N2H4* → 2 NH2* on Cl-precovered Mo(110) (8.9 Cl/nm²), 1.12 nm² surface supercell; r²SCAN+rVV10//rev-vdW-DF2 (remark: not checked against measurements; the layer rearranges into a higher form than its reference, and a lower one may exist); energy of reaction with all species adsorbed separately -1.67 eV
substitutional Cl at the Mo site 2.4 Å below the Si-terminated (10-11) surface of hexagonal MoSi2, Cl does not stay on-site when relaxed; r²SCAN+rVV10 on rescaled rev-vdW-DF2 geometries (remark: the same calculation in rev-vdW-DF2 missed its lab check on pure metals; metastable, as a structure with a displaced host atom lies over 1 eV lower; reference state: a host atom moved far off its site); segregation energy relative to the equivalent site 4.6 Å below the surface (negative if this site is favored) 0.13 eV
amorphous In-Ga oxide (In:Ga = 1:5), Ga atom (bonded to 4 O at 1.82 to 1.89 Å), defect-free, quenched sample 1; HSE06 on r²SCAN geometries (remark: such values missed their lab check; a learned potential made the glass); ⁷¹Ga NMR quadrupolar coupling parameter C_Q -15.7 MHz
Al(CH3CH(CH2)CH3)2(N,N'-dimethylacetamidinate) adsorbed on CoAl(110) with mixed Al–Co termination, Me-amd: N,N'-dimethylacetamidinate; detailed balance with unit sticking on optB88-vdW//rev-vdW-DF2 (remark: the same calculation in rev-vdW-DF2 missed its lab check on binding energies; the program warned about an electronic state); log10 k_des(200 °C) in s⁻¹ -1.2; log10 k_des(300 °C) in s⁻¹ 2.8; log10 k_des(400 °C) in s⁻¹ 5.6
Zr-doped wurtzite AlN with Zr on 6.25% of cation sites and charge-compensating vacancies on 2.08% of cation sites, (0001) film, ε_xx = ε_yy = -1%, single SQS cell (Al44Zr3N48), single ferroelectric domain; DFT (LDA) (remark: not checked against measurements); piezoelectric tensor element e33 2.13 C m⁻²; piezoelectric tensor element e31 -0.74 C m⁻²; piezoelectric tensor element e15 -0.40 C m⁻²; e31,f -1.52 C m⁻²
4H-SiC (P63mc), point defect Co(Si), 4H polytype, charge 0, spin 1/2, on the hexagonal site of Si, about Cs symmetry, nucleus: Co with 4 C at 1.92 to 1.96 Å, part of the defect and with the most spin; PBEsol on HSE06 geometries (remark: may be spin-contaminated); Voronoi spin population of the atom 0.649 electrons
gaseous Y(EtCp)2⁻, singlet, anion of: bis(ethylcyclopentadienyl)yttrium; PBE0-D3(BJ)//ωB97X-D3(BJ); E_el(S = 1) − E_el(S = 0) 0.05 eV
additional N atom in a-Ta4N5, average over structural realizations, fractional occupancy 0.5 at the lowest-energy site, at equilibrium in an ideal N2 atmosphere; DFT (r2SCAN) (remark: not checked against measurements; the glass itself settled at a site, which makes this unsure; a most stable site has a host atom moved to another place, and a lower one may have been missed; a learned potential made the glass); log₁₀(p/bar) of the gas at 25 °C -52.3; log₁₀(p/bar) of the gas at 100 °C -39.9; log₁₀(p/bar) of the gas at 400 °C -18.1
gas-phase TaBr5···AlI3 adduct formed prior to ligand exchange to TaBr4I and AlBrI2, S = 0; ωB97X-D3(BJ); Ta-Br bond length (bond that breaks during the reaction) 2.61 Å; Mayer bond order of the Ta–Br bond broken in the reaction 0.70; Al-I bond length (bond that breaks during the reaction) 2.47 Å; Mayer bond order of the Al–I bond broken in the reaction 1.12; r_Ta–I (bond formed during the reaction) 4.41 Å; Ta-I Mayer bond order (bond formed by the reaction) 0.05
SiH4/RuO2(110), clean surface, intact molecule, surface coverage 0.85 nm^-2; rev-vdW-DF2 (remark: the same calculation in r2SCAN+rVV10 missed its lab check; at best metastable, as a reacted form is lower in r2SCAN+rVV10); adsorption energy (negative if bound) -0.94 eV
Si-I, Co(i)-Ge(Si) associate, charge +1, spin 1, about C2v symmetry, nucleus: Co with 9 Si at 2.42 to 2.75 Å and 1 Ge at 2.77 Å, part of the defect and with the most spin; hybrid DFT (HSE06) (remark: transition-metal guests' couplings missed their lab check; the orbital term is left out, and may be large); ⁵⁹Co principal hyperfine coupling constant (smallest in magnitude) -122 MHz; ⁵⁹Co principal hyperfine coupling constant (second largest in magnitude) -123 MHz; cobalt-59 hyperfine interaction tensor eigenvalue of greatest magnitude -125 MHz; cobalt-59 Fermi contact coupling due to core polarisation -229 MHz
amorphous SiO2 with 4.1 OH per nm², etch step (*O)2SiF2 + HF(g) + H2O(g) → (*O)SiF3 + *OH + H2O(g) (HF breaking the Si-O back bond, with H2O as the proton's relay; once the site has reacted with 1 HF), at a site where one Si atom starts bonded to F at 1.57, F at 1.58, O at 1.59, O at 1.61 Å, 1.45 nm² cell; rev-vdW-DF2//r²SCAN+rVV10 (remark: r2SCAN+rVV10 missed its lab check on barriers; one patch of a glass that a learned potential made; one site of one small amorphous model; the surface is metastable, as it has a lower form); energy barrier from the adsorbed state 0.57 eV; E_TS − E_separated reactants -0.79 eV; reverse barrier from the adsorbed products 0.28 eV; max_(i<j) (E_j − E_i) along the reaction path, including desorption 0.76 eV
gaseous Rh(PF3)2⁺, singlet, cation of: bis(trifluorophosphine)rhodium; ωB97X-D3(BJ); charge on the Rh atom from Hirshfeld population analysis (HPA) 0.37 e; Hirshfeld charge on each trifluorophosphine ligand 0.31 e
isolated Mo⁰–Bi⁰ atom pair, lowest-lying state found, measured from the free-atom dissociation limit; scalar-relativistic PBE0 (remark: not checked against measurements; lacks spin-orbit coupling, which matters here); interaction potential at an internuclear distance of 2 Å 3.266 eV; interaction potential at an internuclear distance of 2.2 Å -0.063 eV; interaction potential at an internuclear distance of 2.4 Å -1.319 eV
Ruddlesden–Popper (RP) compound Ba2ZrO4, SG P42/ncm, σ_ij = 0; DFT-PBEsol (remark: not checked against measurements; functionals give different space groups); softest optical mode frequency at Γ (28 atoms per cell, LO-TO splitting not included) 31 cm^-1; highest zone-centre optical phonon frequency in the 28-atom cell without LO-TO splitting 770 cm^-1
monoclinic (P21/c) Hf0.5Zr0.5O2 with Al on 3.12% of the cation sites and F on 1.56% of the anion sites, stress-free, one quasi-random Zr16Hf15AlO63F cell; DFT (LDA) (remark: not checked against measurements); energy relative to the polar orthorhombic Pca2_1 phase -42.6 meV per formula unit
MoO2Br2 + CH4 → Mo(CH3O)(OH)Br2 (addition, gas phase); ωB97M-V//ωB97X-D3(BJ) (remark: not checked against measurements); enthalpy of reaction at 298 K 81.8 kJ/mol; free enthalpy of reaction Δ_rG at 100 °C and 1 bar 121.0 kJ/mol; free enthalpy of reaction Δ_rG at 200 °C and 1 bar 132.4 kJ/mol; free enthalpy of reaction Δ_rG at 300 °C and 1 bar 143.7 kJ/mol; free enthalpy of reaction Δ_rG at 400 °C and 1 bar 155.0 kJ/mol
electron attachment to an isolated AlH(CF3) molecule with dissociation into neutral AlH and the CF3⁻ anion; r²SCAN-D4//ωB97X-D3(BJ) (remark: not checked against measurements); 0 K thermochemical limit for the reaction 0.49 eV
α-PbO2-type TiO2 with 4 Ta for Ti and 1 Ti vacancy in 16 formula units, lowest-energy configuration found, zero stress, space group C2; HSE06 on r²SCAN+rVV10 geometries (remark: not checked against measurements; the α-PbO2-type cell's phonons weren't tested); calculated bandgap 4.34 eV
formation of the HfFCl2⁺/Cl⁻ ion pair in electron collisions with free HfFCl3 molecules; B2GP-PLYP-D3(BJ)//ωB97X-D3(BJ) (remark: not checked against measurements); 0 K thermochemical limit for the reaction 9.62 eV
gaseous 1,1-dimethylhydrazine (Me2NNH2), C atom (bonded to 3 H and N; one of 2 alike), single molecule in vacuum; HSE06 ΔSCF on r²SCAN+rVV10 geometries; C 1s ionization potential (IP, relative to vacuum, aligned to one experimental line) 291.28 eV; C 1s core-level shift with respect to C bound to 4 H atoms in gaseous CH4 0.44 eV
an extra Cu atom in densified amorphous SiO2, charge 0, mean over cells; HSE06 on r²SCAN geometries (remark: not checked against measurements; the glass is a bond-switching model); E_m (10 Å, from lowest-energy site) 0.92 eV
Ta on W's site in free-standing monolayer 2H-WSe2; hybrid DFT (HSE06) (remark: such sites, shapes and spins missed their lab check); total spin magnetisation (q = +1) 0.0 μ_B; shortest Ta–Se bond length, charge state +1 2.54 Å; net atomic charge of Ta from Bader analysis, charge state +1 1.66 e; total spin magnetisation (q = 0) 1 μ_B; shortest Ta–Se bond length, charge state 0 2.54 Å; net atomic charge of Ta from Bader analysis, charge state 0 1.66 e
clean, unfunctionalized surface of amorphous Al2O3, reaction MoCl5 → MoCl4* + Cl* at a full inhibitor layer of (dimethylamino)trimethylsilane (bound by SiMe3(NMe2) → SiC4H12N* + CH3*; 0.9 per nm²), 1.11 nm² surface unit cell; HSE06-D3(BJ)//r²SCAN+rVV10 (remark: not checked against measurements; one patch of a glass that a learned potential made); reaction energy with the products still adsorbed, referenced to the separated reactants -1.95 eV